otherwise Cl-covered Si(001)-2×1, reaction SnH4(g) → SnH3* + H* (dissociative adsorption) at the two atoms of one dimer (bare Si and bare Si), 2.36 nm² cell / HSE06-D3(BJ)//r2SCAN+rVV10 with a ωB97M-V cluster correction (remark: not checked against measurements) / reactant E$_{ad}$ (negative for exothermic adsorption): -0.96 eV / energy change on forming the product from the separated reactants: -2.82 eV
process H$_2$O(g) + e⁻ → OH(g) + H⁺(g) + 2e⁻ / CCSD(T)//ωB97X-D3(BJ) (remark: not checked against measurements) / thermodynamic threshold (T = 0 K): 18.64 eV
pair of neutral Se and Re atoms in vacuum, lowest electronic state found, positive if the Re end is positive / scalar-relativistic r2SCAN / dipole moment function μ(R) at R = 0.8 Å: -2.80 D / dipole moment function μ(R) at R = 0.9 Å: -2.18 D / dipole moment function μ(R) at R = 1 Å: -1.47 D / dipole moment function μ(R) at R = 1.1 Å: -2.57 D / dipole moment function μ(R) at R = 1.2 Å: -1.81 D / dipole moment function μ(R) at R = 1.3 Å: -0.97 D
amorphous Si3N4 with 4.3 NH2 and 4.3 NH per nm², surface Si atom (bonded to 4 N; 3.6 Å below the adsorbate-free surface's top heavy atom) beside intact adsorbed Mo(NMe2)4, coverage 0.86 per nm² / PBEsol ΔSCF on r2SCAN+rVV10 geometries (remark: its lab check passed, but had no case like this; one small patch, and a learned potential made the glass; the surface is metastable, as it has a lower form; partly dissociated, with a bond stretched by over 18%; a bond of the surface opens) / Si 2p3/2 BE (vs. E$_{vac}$ of the adsorbate-free surface, one-point calibration to experiment): 105.21 eV / Si 2p3/2 relative binding energy (substrate line set to zero): 0.10 eV
initially bare C-type (bixbyite) In$_2$O$_3$(111) after 2-for-1 substitution of F for O at 1.7 O sites per square nanometer, reaction O(surface) + 2 HF(g) → 2 F(surface) + H2O(g), 1.78 nm² cell / rev-vdW-DF2//r2SCAN+rVV10 (remark: not checked against measurements) / mean energy of reaction for building up this coverage from zero: -1.92 eV / average ΔE of reaction over the coverage range from 0.6 per nm² to the present coverage: -1.89 eV
Ge(110), with one H on each top Ge atom, etch step (*Ge)(*GeH)2GeH + HCl(g) → (*Ge)(*GeH)GeHCl + *GeH2 (HCl breaking the Ge-Ge chain bond), 1.36 nm² cell / RPBE//r2SCAN+rVV10 (remark: not checked against measurements) / initial-state adsorption energy E$_{ad}$ (negative for binding): 0.04 eV / energy of reaction (infinitely separated reactants to product): 0.97 eV
pair of neutral Cu and Hf atoms in vacuum, lowest electronic state found, relative to the separate atoms / scalar-relativistic r2SCAN (remark: not checked against measurements; lacks spin-orbit coupling, which matters here) / V(r = 1.6 Å): 6.680 eV / V(r = 1.8 Å): 1.516 eV / V(r = 2 Å): -0.782 eV / V(r = 2.2 Å): -1.763 eV
Ge–Si oxidation by H$_2$O$_2$(aq) in SiGe modeled as the GeF$_3$-SiH$_3$ cluster, 3 further explicit waters, etchant at 1 mol/L, multistep oxidation / r2SCAN-D4/SMD//B3LYP-D4 (remark: this method missed its lab check) / ΔG(separated reactants → reactant complex) at 25 °C: 17.3 kJ/mol / ΔG of INT relative to isolated reactants at 25 °C (bond broken, vacated site empty): -51.6 kJ/mol / Gibbs energy of the second transition state relative to the separated reactants (Ge-O forms, O-O breaks and H transfer, 25 °C): -38.7 kJ/mol / Gibbs energy ΔG of the post-reactive complex relative to the reactants at infinite separation (25 °C): -449.6 kJ/mol
gaseous InMe(dmp), name: (3-dimethylaminopropyl)(methyl)indium / binary-encounter-Bethe (BEB) theory on Hartree-Fock orbitals with an ωB97M-V threshold (remark: not checked against measurements) / total electron ionization cross section at 8 eV: 0.652 Å² / total electron ionization cross section at 10 eV: 1.38 Å² / total electron ionization cross section at 12 eV: 2.30 Å² / total electron ionization cross section at 15 eV: 4.24 Å² / total electron ionization cross section at 20 eV: 8.78 Å² / total electron ionization cross section at 30 eV: 15.6 Å²
4H-SiC(0001) with 1 ML of OH (one atop each surface Si), Mo(CO)6 adsorbed, 0.98 nm² cell / r2SCAN+rVV10 (remark: not checked against measurements; on the hexagonally stacked one of this polytype's two terraces) / adsorption energy of the intact molecule, negative when bound: -0.42 eV
gas-phase dissociative ionization e⁻ + Ta(O)H(OiPr)2 → TaO(OiPr)2⁺ + H + 2 e⁻ / B2GP-PLYP-D3(BJ)//ωB97X-D3(BJ) (remark: not checked against measurements) / thermodynamic threshold (T = 0 K): 10.31 eV
cobalt silicide (CoSi$_2$) (space group Fm$\bar{3}$m), Na impurity, rich limits set by the pure elements or spontaneous vacancies, ignoring other compounds / PBEsol on r2SCAN geometries (remark: the same calculation in r2SCAN missed its lab check; this route is in doubt) / equilibrium E$_a$ for Si-vacancy-assisted diffusion from the ground-state site, Co-rich: 2.27 eV / equilibrium activation energy Q for diffusion via Si vacancies in the Si-rich limit, measured from its lowest-energy site: 3.82 eV
exit-channel complex of the gas-phase TaBr$_5$ + SiH$_3$ → TaBr$_4$ + SiH$_3$Br abstraction, doublet / ωB97X-D3(BJ) / scissile Ta–Br bond distance: 2.82 Å / Mayer bond order of the reaction's scissile Ta–Br bond: 0.35 / Si–Br distance (bond formed in the reaction): 2.26 Å / MBO of the Si–Br bond that forms in the reaction: 0.98
zinc-blende GeSi (space group F-43m), Cr on Si's site, ordered model, neutral, 2 unpaired electrons / r2SCAN + T-matrix (remark: not checked against measurements; leaves out scattering by the defect's spin or reorientation; the real, disordered material conducts heat much less well) / phonon frequency at the scattering resonance: 2.3 THz
amorphous InGaZnO$_4$ with a low mass density of 4.75 g cm⁻³, O atom (bonded to 1 In, 2 Ga and 1 Zn; 2.73 Å from the defect) at interstitial H (charge -1; as H on metal; nearest metals Ga at 1.6 Å, Zn at 2.4 Å, Ga at 3.3 Å, Zn at 3.4 Å and Zn at 3.5 Å) / r2SCAN meta-GGA (remark: not checked against measurements; a learned potential made the glass; usually not the lowest form at this charge; without the cell's charged background, about 0.2 eV higher per unit of positive charge; with the core hole its sign may differ) / initial-state O 1s core-level shift (CLS) from the mean O binding energy in the defect-free film: 0.45 eV / change in the atom's initial-state O 1s binding energy on introducing the defect: -0.30 eV
polar orthorhombic (Pca21) HfO$_2$ with Ti on 6.25% of the cation sites, stress-free, one quasi-random Hf30Ti2O64 cell, uniform polarization reversal through the tetragonal structure / DFT-LDA (remark: the same calculation in r2SCAN+rVV10 missed its lab check; real films switch at far lower fields) / intrinsic switching field from the maximum slope of the energy path, forward: 16.1 MV/cm / intrinsic switching field from the maximum slope of the energy path, backward: 20.5 MV/cm